{"formula": "adsorbed N2O on alpha-quartz SiO2(0001), 9.7 geminal SiOH/nm²", "case": "associative (non-dissociative) adsorption at 0.70 nm⁻²", "xc": "RPBE-D3//r2SCAN+rVV10", "remark": "the same calculation in r2SCAN+rVV10 missed its lab check", "adsorption energy (negative if bound) [eV]": -0.17}